Simulation summary

Crystal; Case; Theory; Remark; Result
SiO2 on (110)-oriented Si; Si dangling bond (backed by three Si, a centre of the Pb family) with added H near the interface, d_int = 0.9 Å (in Si, from interface #2); HSE06 hybrid DFT; one site in one model; net spin moment (charge state 0) 0.00 μB
Ru_Hf in free-standing monolayer 1T-HfS2; -; HSE06 hybrid DFT; such sites, shapes and spins missed their lab check; "net spin moment (charge -2) 0.0 μB; distance from the Ru atom to its nearest neighbour, S (charge -2) 2.49 Å; Bader charge of the Ru atom (charge -2) 0.62 e"
Si dangling bond (backed by three N) near the interface of SiO2 on Si3N4; 6.8 Å deep in a-Si3N4, measured from interface 1; HSE06 hybrid DFT; one site in one model; "net spin moment (charge state +1) 0.00 μB; length of the Si atom's shortest bond, to N (charge state +1) 1.683 Å; intrinsic atomic orbital (IAO) charge of the Si atom (charge state +1) 1.48 e"
substitutional defect Sb_Ga in an unsupported GaTe sheet one monolayer thick; -; HSE06 hybrid DFT; such sites, shapes and spins missed their lab check; "net spin moment (charge 0) 0.0 μB; distance from the Sb atom to its nearest neighbour, Ga (charge 0) 2.60 Å; Bader charge of the Sb atom (charge 0) 0.23 e; net spin moment (charge -1) 1 μB; distance from the Sb atom to its nearest neighbour, Ga (charge -1) 2.61 Å; Bader charge of the Sb atom (charge -1) 0.17 e"
interstitial H near the interface of HfO2/SiO2 on Si(110); 2.7 Å into the amorphous SiO2 from interface 4, the lower (110) face of Si against SiO2, bonded to 1 O at charge +1, bonded to 1 H at charge -1; HSE06 hybrid DFT; "one site in one model; the defect moves or rebonds away from this site"; "net spin moment (charge state 0) 1 μB; length of the H atom's shortest bond, to H (charge state 0) 0.745 Å; intrinsic atomic orbital (IAO) charge of the H atom (charge state 0) 0.00 e; largest Hirshfeld spin of one atom, on Si (charge state 0) 0.58 μB"
extra Ca atom in hydrogenated amorphous silicon carbide (SiC:H) with 42% H; total charge 0, sample mean over the set of cells; r2SCAN meta-GGA; the glass is a bond-switching model; "net spin moment (at the transition state of migration) 0 μB; distance from Ca to its nearest atom (at the transition state of migration) 2.03 Å; strain energy of the glass (at the transition state of migration) 4.47 eV"
interstitial carbon near the interfaces of SiO2 on the polar basal faces of 4H-SiC; 2.2 Å inside the a-SiO2 layer, measured from interface 2 with the C-face (000-1) of 4H-SiC, charge +2: bonded to 2 O + 1 Si, charge -2: bonded to 1 O + 2 Si; HSE06 hybrid DFT; one site in one model; "net spin moment (charge state +2) 0.00 μB; length of the C atom's shortest bond, to O (charge state +2) 1.263 Å; intrinsic atomic orbital (IAO) charge of the C atom (charge state +2) 0.35 e"
N dangling bond (backed by three Al) near the interface of Al2O3 on Al0.25Ga0.75N(0001); in the Al0.25Ga0.75N, 1.3 Å away from interface 2 with Al2O3, nitrogen face (000-1); HSE06 hybrid DFT; one site in one model; "net spin moment (charge state 0) 1 μB; length of the N atom's shortest bond, to Al (charge state 0) 1.903 Å; intrinsic atomic orbital (IAO) charge of the N atom (charge state 0) -0.73 e; largest Hirshfeld spin of one atom, on N (charge state 0) 0.73 μB"
Ge3≡Ge• center with its central Ge replaced by N near the interface between Al2O3 and Ge(001); depth 0.3 Å in the Ge, upper (001) face against Al2O3, interface 1; HSE06 hybrid DFT; one site in one model; "net spin moment (charge state -1) 1 μB; length of the N atom's shortest bond, to Ge (charge state -1) 1.891 Å; intrinsic atomic orbital (IAO) charge of the N atom (charge state -1) -0.84 e; largest Hirshfeld spin of one atom, on Ge (charge state -1) 0.06 μB"
H adsorbed on free-standing monolayer 1T-SnSe2; -; HSE06 hybrid DFT; "a carrier spreads over the cell; such sites, shapes and spins missed their lab check"; "net spin moment (charge 0) 1 μB; distance from the H atom to its nearest neighbour, Se (charge 0) 1.47 Å; height of the H atom above the sheet's outer atomic plane (charge 0) 0.98 Å; Bader charge of the H atom (charge 0) -0.03 e"
Ga vacancy near the interface of Al2O3 on GaN(0001); GaN side of interface 1, the Ga-face (0001) of GaN facing Al2O3, 6.1 Å in, 4 N neighbours; HSE06 hybrid DFT; "one site in one model; the defect moves or rebonds away from this site"; "net spin moment (charge state +2) 1 μB; shortest distance across the vacancy, N-N (charge state +2) 1.42 Å; largest Hirshfeld spin of one atom, on N (charge state +2) 0.59 μB"
Si DB with Si_2O backbonding near the interface of ZrO2/SiO2/Si(001); depth 0.6 Å in the Si, upper (001) face against SiO2, interface 1; HSE06 hybrid DFT; one site in one model; "net spin moment (charge state +1) 0.00 μB; length of the Si atom's shortest bond, to O (charge state +1) 1.606 Å; intrinsic atomic orbital (IAO) charge of the Si atom (charge state +1) 0.85 e"
interstitial H near the interface of amorphous HfO2 on monolayer MoS2; 0.2 Å into the amorphous HfO2 from interface 1, bonded to 1 O at charge +1, bonded to 1 Hf at charge -1; HSE06+D3(BJ); one site in one model; "net spin moment (charge state +1) 0.00 μB; length of the H atom's shortest bond, to O (charge state +1) 0.968 Å; intrinsic atomic orbital (IAO) charge of the H atom (charge state +1) 0.34 e"
H_i near the Si3N4/Al0.25Ga0.75N interfaces (polar faces of Al0.25Ga0.75N); 5.0 Å into the amorphous Si3N4 from interface 1, the metal face, (0001), of Al0.25Ga0.75N against Si3N4, bonded to 1 N at charge +1, bonded to 1 Si at charge -1; HSE06 hybrid DFT; one site in one model; "net spin moment (charge state 0) 1 μB; length of the H atom's shortest bond, to Si (charge state 0) 1.509 Å; intrinsic atomic orbital (IAO) charge of the H atom (charge state 0) -0.20 e; largest Hirshfeld spin of one atom, on N (charge state 0) 0.62 μB"
extra indium atom in amorphous SiOₓ where x = 1.5; total charge +1, sample mean over the set of cells; r2SCAN meta-GGA; the glass is a bond-switching model; "net spin moment (at the start of migration) 0 μB; distance from In to its nearest atom (at the start of migration) 2.71 Å; strain energy of the glass (at the start of migration) 0.24 eV"
substitutional defect Sb_Ga in an unsupported GaSe sheet one monolayer thick; -; HSE06 hybrid DFT; such sites, shapes and spins missed their lab check; "net spin moment (charge -2) 0.0 μB; distance from the Sb atom to its nearest neighbour, Ga (charge -2) 2.56 Å; Bader charge of the Sb atom (charge -2) 0.05 e"
V_O with 2 added F near the a-HfO2/a-In2O3 interface; 0.0 Å deep in a-HfO2, measured from interface 1; HSE06 hybrid DFT; one site in one model; net spin moment (charge state 0) 0.00 μB
O vacancy near the interface of monoclinic-phase HfO2(001) on an amorphous SiO2 layer; d = 2.0 Å from interface 1 into a-SiO2, local coordination 2 × Si; HSE06 hybrid DFT; one site in one model; "net spin moment (charge state 0) 0.00 μB; shortest distance across the vacancy, Si-Si (charge state 0) 2.36 Å"
Mo-site Nb paired with a neighbouring S vacancy in free-standing ML 2H-MoS2; -; HSE06 hybrid DFT; "the spin is unsure; such sites, shapes and spins missed their lab check"; net spin moment (charge +1) 2 μB
interstitial H near the Si4O5N2/Si(001) interface; interface 1, 5.5 Å deep in Si, 2 bonded Si neighbours when charged +1, 1 when charged -1; HSE06 hybrid DFT; one site in one model; "net spin moment (charge state 0) 1 μB; length of the H atom's shortest bond, to Si (charge state 0) 1.632 Å; intrinsic atomic orbital (IAO) charge of the H atom (charge state 0) -0.10 e; largest Hirshfeld spin of one atom, on Si (charge state 0) 0.22 μB"
Se vacancy near the interface of amorphous HfO2 on monolayer WSe2; 1.6 Å inside the 1L-WSe2 from interface 2, site with 3 bonds to W; HSE06+D3(BJ); one site in one model; "net spin moment (charge state 0) 0.00 μB; shortest distance across the vacancy, W-W (charge state 0) 3.05 Å"
Te_Se in free-standing monolayer 1T-PtSe2; -; HSE06 hybrid DFT; such sites, shapes and spins missed their lab check; "net spin moment (charge 0) 0.0 μB; distance from the Te atom to its nearest neighbour, Pt (charge 0) 2.63 Å; Bader charge of the Te atom (charge 0) 0.34 e"
H_i near the SiO2/Si0.75Ge0.25(110) interface, Si0.75Ge0.25 coherently strained to Si; 0.6 Å into the Si0.75Ge0.25 from interface 2, bonded to 1 O at charge +1, bonded to 1 Si at charge -1; HSE06 hybrid DFT; one site in one model; "net spin moment (charge state -1) 0.00 μB; length of the H atom's shortest bond, to Si (charge state -1) 1.515 Å; intrinsic atomic orbital (IAO) charge of the H atom (charge state -1) -0.16 e"
O vacancy with added 2 F near the interface of amorphous Al2O3 on β-Ga2O3(-201); 1.1 Å deep in a-Al2O3, measured from interface 1; HSE06 hybrid DFT; one site in one model; net spin moment (charge state 0) 0.00 μB